Simulation summary

BaPd2PAs in P4/mmm, +3% biaxial strain in the (001) plane, other dimensions held
functional: PBEsol
remark: doubtful
DOS near E_F (about ±0.2 eV): 0.333 states/eV per atom